Calculations on the reaction Ru(acac)3* → Ru(CH3C(O)CHC(CH2)O)(acac)2* + H* on Ru(0001) precovered with 5.7 CO per nm² (1.59 nm² cell, acac: acetylacetonate) with harmonic transition-state theory on optB88-vdW//rev-vdW-DF2 (remark: the same calculation in rev-vdW-DF2 missed its lab check on clean surfaces' barriers; may be too fast, as any rise to the separated fragments isn't counted) yield a log10(k1/s⁻¹), forward step, T = 200 °C of 10.5, a log10(k1/s⁻¹), forward step, T = 300 °C of 10.9 and a log10(k1/s⁻¹), forward step, T = 400 °C of 11.2.
Calculations on a Mn dopant on a Ti site in rutile TiO2 (charge +1, spin 2, about C1 symmetry, nucleus: Ti with 6 O at 1.81 to 2.19 Å, 3.82 Å from the atom with the most spin, mean of 2 alike) with PBEsol on HSE06 geometries (remark: a lower, rearranged state exists) yield a local spin population from Voronoi analysis of -0.010 electrons.
Calculations on interstitial C in monoclinic ZrO2 (M_tot = 0 μ_B at q = +4, M_tot = 1 μ_B at q = +3, metastable state at q = +3) with hybrid DFT (HSE06) (remark: one charge is never the lowest (negative U); such barriers missed their lab check, and real ones can be far lower) yield a non-radiative electron-capture barrier by Marcus theory, starting from charge state +4 of 0.01 eV.
With hybrid DFT (HSE06), we obtain for Co_i migration in θ-Al2O3 (space group C2/m) (path: the lowest for long-range travel along one line, charge 0) (remark: a rival form or path lies close; not checked against measurements) a volume of migration, defined as +∂Em/∂p of 0.3 Å^3.
With r2SCAN with half a core hole, we obtain for an O atom (neighbours Ga at 1.89 Å (which has 4 O), Ga at 1.91 Å (5 O), Ga at 2.05 Å (5 O); 2.55 Å from the defect) at an O vacancy (charge +2; the missing O was bonded to 3 Ga and 1 Zn; nearest metals Ga at 1.9 Å, Ga at 2.3 Å, Zn at 2.5 Å, Ga at 2.8 Å and Ga at 3.0 Å) in a-GaZnO (Ga:Zn = 5:1) (spectral broadening 1 eV, measured ZnO peak used as the energy calibration standard) (remark: such values missed their lab check; a learned potential made the glass; includes a lasting rearrangement of the glass) an oxygen K-edge XAS onset (0.25 Mb cross-section threshold) of 532.69 eV, a centroid energy of the O K-edge absorption spectrum between 528 and 548 eV of 538.77 eV and an O K-edge absorption peak energy (single peak) of 534.8 eV.
Calculations on La/H co-substituted polar orthorhombic ZrO2, La at 3.12% of the cation sublattice and H at 1.56% of the anion sublattice (zero stress, one Zr31LaO63H SQS supercell, coherent switching, oxygen moving across the cation planes, Pbcm pathway) with DFT (LDA) (remark: not checked against measurements) yield an energy barrier for polarization reversal of 130.8 meV per formula unit, a ΔE(reversed − initial), same dopant site occupancy of -0.1 meV per formula unit and a ½ΔP on switching, c-axis component of 65.8 μC/cm².
Calculations on gaseous AsMe2(NiPr2) (name: (diisopropylamino)dimethylarsine) with G0W0@ωB97X-D3(BJ)//ωB97X-D3(BJ) yield a binding energy of occupied level 7 counted down from the HOMO, degenerate levels counted once of 13.6 eV, a binding energy of occupied level 8 counted down from the HOMO, degenerate levels counted once of 14.0 eV, a binding energy of occupied level 9 counted down from the HOMO, degenerate levels counted once of 14.4 eV, a binding energy of occupied level 10 counted down from the HOMO, degenerate levels counted once of 14.8 eV, a binding energy of occupied level 11 counted down from the HOMO, degenerate levels counted once of 15.5 eV and a binding energy of occupied level 12 counted down from the HOMO, degenerate levels counted once of 16.2 eV.
With RPBE//rev-vdW-DF2, we obtain for *Zr(C2H5)I3 + *H → *ZrI3 + *C2H6 on ZrAl3(110) (D0₂₃, Al-terminated) (remark: this method puts whole depositions too far uphill) a reaction energy at infinite separation of the adsorbed species of -0.47 eV.
With r2SCAN+rVV10, we obtain for a single Al adatom at a type-A step edge (square microfacet) of Au(111) (remark: this method missed its lab check on barriers; the adatom is metastable, as it's lower once it enters or rearranges the surface) a hopping activation energy on the upper side of the step, on the terrace of 0.073 eV, an energy barrier for hops parallel to the step, at its lower edge of 0.701 eV, an Ea for step descent by hopping (initial state at the upper step edge) of 0.132 eV and an EES (hopping), descent saddle relative to terrace saddle of 0.059 eV.
With r2SCAN on HSE06 geometries, we obtain for the complex formed by a C dopant on an O site and a Sc dopant on a Hf site in ordered Hf0.5Zr0.5O2 (space group Pc) (polar orthorhombic phase, Hf and Zr in alternate (001) planes, charge +2, spin 1/2, on the O site with 1 Hf and 2 Zr at a mean 2.11 Å, about C1 symmetry, nucleus: O with 2 Zr at 2.12 to 2.26 Å, 1 Sc at 2.15 Å and 1 Hf at 2.20 Å, 2.68 Å from the atom with the most spin) a CQ(¹⁷O) of -1.35 MHz and a local spin population from Voronoi analysis of 0.017 electrons.
Calculations on the complex formed by Pt on a lattice site and Zn on a lattice site in diamond cubic Si (space group Fd-3m) (charge -1, spin 1/2, about Cs symmetry, nucleus: Si with 4 Si at 2.36 Å, 5.99 Å from the atom with the most spin, mean of 2 alike) with PBEsol on HSE06 geometries (remark: sensitive to the k-mesh; the isotropic part lacks core polarization) yield a ²⁹Si isotropic hyperfine coupling constant of -31.4 MHz and a silicon-29 dipolar hyperfine coupling constant (A∥ − A_iso)/2 of -0.83 MHz.
Calculations on Nb migration by the vacancy mechanism in RhSi (space group Pnma) (on Rh's site, paired with a vacancy of Rh, axes b < a < c, rich limits set by the pure elements or spontaneous vacancies, ignoring other compounds) with PBEsol on r2SCAN geometries (remark: the same calculation in r2SCAN missed its lab check; may not be converged with the cell's size; an upper bound; diffusion in real samples may be far faster) yield a Q with thermal equilibrium vacancies (Rh-rich limit) of 5.30 eV and a Q with thermal equilibrium vacancies (Si-rich limit) of 3.53 eV.
With DFT (r2SCAN), we obtain for a Ga atom (bonded to 5 O; 3.52 Å from the defect) at an O vacancy (charge +2; the missing O was bonded to 3 In and 1 Ga; nearest metals In at 2.3 Å, Ga at 2.4 Å, In at 2.5 Å, In at 3.2 Å and Ga at 3.5 Å) in a-InGaO (In:Ga = 2:1) (remark: such values missed their lab check; a learned potential made the glass) a ⁷¹Ga quadrupole coupling C_Q (eQV_zz/h) of 14.6 MHz and an electric field gradient asymmetry parameter of 0.56.
Calculations on a Ga atom (bonded to 4 O; 3.72 Å from the defect) at an O vacancy holding one H (charge +1; as H on metal; the missing O was bonded to 1 Ga and 2 Zn; nearest metals Ga at 1.8 Å, Zn at 2.1 Å, Zn at 2.8 Å, Zn at 3.2 Å and Zn at 3.3 Å) in amorphous 1:1:4 indium-gallium-zinc oxide with DFT (r2SCAN) (remark: such values missed their lab check; a learned potential made the glass) yield a ⁷¹Ga quadrupole coupling C_Q (eQV_zz/h) of 19.9 MHz and an electric field gradient asymmetry parameter of 0.50.
With DFT (r2SCAN), we obtain for Be migration by the vacancy mechanism in TaN (space group P-6m2) (on Ta's site, paired with a vacancy of Ta) (remark: a structure wasn't relaxed in its final electronic state) a QTAIM charge of Be in the ground-state configuration of 1.72 e, a magnetic moment of the beryllium atom in the minimum-energy configuration of 0 μB, a ground-state relaxation volume of -6.2 Å^3 and a shortest Be-N distance in the lowest-energy state of 1.72 Å.
With hybrid DFT (HSE06), we obtain for a Si vacancy decorated with 2 H near the a-SiO2/a-InGaZnO4 heterointerface (within non-crystalline SiO2, 1.8 Å from interface no. 1) (remark: one site in one model; includes a wider rearrangement of the stack; this method missed its lab check) a (+2/0) charge transition level above the a-InGaZnO4 VBM of 1.59 eV.
With DFT (LDA), we obtain for a parallel bilayer of CdI2-type ZnBr2 on HfSe2 sliding from AbC AbC to AbC BcA stacking (anion positions in capital letters, lowest plane first, strained to remove the lattice mismatch) (remark: not checked against measurements; the LDA lacks long-range dispersion) an interlayer binding energy (AbC AbC stacking) of 9.90 meV Å⁻².
With r2SCAN+rVV10, we obtain for interstitial Fe in ordered Mg0.5Zn0.5Se (space group P-4m2) (ordered alloy) a Bader charge of the Fe atom in charge state +3 of 1.02 e, a Bader charge of the Fe atom in charge state +2 of 0.83 e, a Bader charge of the Fe atom in charge state +1 of 0.58 e and a Bader charge of the Fe atom in charge state 0 of 0.32 e.
With HSE06-D3(BJ)//r2SCAN+rVV10, we obtain for the reaction O-Co(C5H5)* + NH3 → O-Co(NH2)* + CpH (co-reactant's ligand exchange; following O-H* + CoCp2 → O-Co(C5H5)* + CpH; the grafted Co is bonded to one O and one OH of the surface) on α-cristobalite SiO2(101) terminated by 4.9 non-geminal single silanol groups per nm² (surface supercell of 1.63 nm²) (remark: not checked against measurements; its electronic state is in doubt; the reference surface isn't in its lowest form) a reactant adsorption energy (negative if bound) of -1.24 eV, a reaction energy ΔE, separated reactants → separated products of 0.90 eV, an E_rxn at the most stable site found (separated products vs. separated reactants) of 0.42 eV and an energy of reaction from isolated reactants to adsorbed products, before any product desorbs of 0.34 eV.
With r2SCAN+rVV10, we obtain for m-Hf0.5Zr0.5O2 (P21/c) (εxx = εyy = -1% referred to the polar phase's (101) plane, this phase's own lowest-energy orientation, one SQS realization, Hf16Zr16O64) (remark: not checked against measurements; the monoclinic phase is strongly distorted) an energy relative to the polar orthorhombic Pca2_1 film of 55.8 meV per formula unit.
With r2SCAN with half a core hole, we obtain for an O atom (neighbours Zn at 1.90 Å (which has 4 O), Zn at 1.98 Å (4 O), Zn at 2.04 Å (4 O), Zn at 2.05 Å (5 O)) in amorphous In-Zn oxide (In:Zn = 1:3) (defect-free, quenched sample 5, 1 eV broadening, energy scale calibrated to ZnO's measured peak) (remark: such values missed their lab check; a learned potential made the glass) an oxygen K-edge XAS onset (0.25 Mb cross-section threshold) of 531.82 eV, a centroid energy of the O K-edge absorption spectrum between 528 and 548 eV of 538.91 eV, a 1st peak energy in O K-XANES (of 3 peaks) of 536.5 eV, a hν at the 2nd of 3 O K-edge absorption maxima of 539.9 eV and an energy position of peak 3 of 3 in the O K-edge absorption spectrum of 546.6 eV.
With DFT (PBEsol), we obtain for the band of the antisymmetric Mo-O stretch of O bonded to three Mo and Si (the lower in wavenumber of 2 such; one mode per cell) at the reacting site after the step SiMe3(NMe2) → SiMe3* + NMe2* on θ_O = 0.5 ML on Mo(110), threefold hollow sites, (2×1) (simulation cell of 1.1 nm²) (remark: the product may have lower forms) a mean internuclear distance r of the bonds taking part in the stretch of 2.233 Å.
Calculations on Mo diffusion in bulk Ir with RPBE (remark: the same calculation in r2SCAN missed its lab check) yield an energy of Mo in the substitutional position above its ground-state configuration there of 0.00 eV and an energy of the Mo_Ir–V_Ir pair relative to the most stable Mo state there of 1.51 eV.
Calculations on an O atom (bonded to 1 In, 1 Ga and 1 Zn at 1.82 to 2.06 Å) (the 2nd highest in coupling of 3 such) in amorphous In-Ga-Zn oxide (In:Ga:Zn = 1:3:6) (defect-free, quenched sample 7) with r2SCAN with semicore states (remark: such values missed their lab check; a learned potential made the glass) yield a nuclear quadrupole coupling constant C_Q of ¹⁷O of 5.41 MHz.
With DFT (r2SCAN), we obtain for a Si dangling bond (backed by two Si and one O) with added O near the interface of HfSiO4 on Si(001) (interface 2 (lower Si(001) face in contact with HfSiO4), 0.6 Å into the Si) (remark: one site in one model; shallow levels aren't counted; a lower structure may be missing; the passivant also bonds to other atoms; includes a wider rearrangement of the stack) a q for all EF within the Si band gap of -1 e.
Calculations on HfO2 (polar orthorhombic, No. 29) doped with Sr and Mo on 6.25% and 6.25% of the cation sites respectively (zero stress, single Hf28Sr2Mo2O64 SQS, single domain, axis 1 ∥ long axis, axis 3 ∥ P (fluorite reference)) with hybrid DFT (HSE06) (remark: not checked against measurements) yield a C44 of 77 GPa, a C55 of 51 GPa and a C66 of 93 GPa.
Calculations on a C atom (in C2H5Zn; bonded to 3 H and C) of the adsorbed product of the step O-H* + ZnEt2 → O-ZnEt* + C2H6 on hydroxylated rutile SnO2(110) with 4.7 terminal and 4.7 bridging OH per nm² (θ = 0.78 nm⁻²) with PBEsol ΔSCF on r2SCAN+rVV10 geometries (remark: not checked against measurements; the product may have lower forms) yield a carbon 1s binding-energy shift relative to gas-phase Zn(C2H5)2 C bonded to 3 H and C of -0.93 eV.
Calculations on a vacancy of Zn in zinc-blende ZnS (space group F-43m) (net spin 0 μB at charge 0 and 1 μB at charge -1) with HISS (remark: one charge is never the lowest (negative U); this method missed its lab check) yield an acceptor ionization energy (0/-1) of 1.25 eV and a (0/-1) acceptor level below the conduction band of 2.67 eV.
Calculations on an O atom (bonded to 1 In and 2 Ga; 3.02 Å from the defect) at interstitial H (charge -1; as H on metal; nearest metals Ga at 1.6 Å, In at 2.1 Å, Zn at 2.9 Å, Zn at 3.4 Å and Zn at 3.4 Å) in amorphous In-Ga-Zn oxide (In:Ga:Zn = 1:2:1) with LAK on r2SCAN geometries (remark: such values missed their lab check; a learned potential made the glass; usually not the lowest form at this charge; includes a lasting rearrangement of the glass) yield a nuclear quadrupole coupling constant C_Q of ¹⁷O of 3.58 MHz.
Calculations on SiHI2 on Ni/Si-terminated NiSi(111) in the presence of preadsorbed iodine (5.2 × 10¹⁴ atoms/cm²) (A = 1.16 nm²) with rev-vdW-DF2 (remark: the layer rearranges into a higher form than its reference, and a lower one may exist; an adsorbed state may be short-lived) yield a closest Si(ads)–Ni(surf) contact of 2.24 Å, a closest I(ads)–Si(surf) contact of 2.71 Å, a longest iodine-silicon bond length in the adsorbate of 2.65 Å and a Si–H bond length in the adsorbate of 1.50 Å.
With LAK on r2SCAN geometries, we obtain for an O atom (bonded to 3 In and 1 Ga at 2.06 to 2.22 Å) in a-InGaO (In:Ga = 3:1) (quenched structure 6, no defects) (remark: such values missed their lab check; a learned potential made the glass) a nuclear quadrupole coupling constant C_Q of ¹⁷O of 1.65 MHz.
Calculations on an O atom (neighbours Zn at 1.93 Å (which has 5 O), Zn at 1.95 Å (4 O), Ga at 2.05 Å (5 O), In at 2.47 Å (4 O); 3.47 Å from the defect) at an O vacancy (charge 0; the missing O was bonded to 1 In, 1 Ga and 1 Zn; nearest metals Ga at 1.5 Å, In at 1.8 Å, Zn at 2.5 Å, Ga at 3.3 Å and Ga at 3.5 Å) in amorphous 1:4:1 indium-gallium-zinc oxide with LAK with a full core hole on r2SCAN geometries (remark: such values missed their lab check; a learned potential made the glass) yield an O K-edge XAS onset shift vs. the same atom in the defect-free structure of -0.42 eV and an O K-edge NEXAFS centroid shift referenced to the same atom without the defect of 0.05 eV.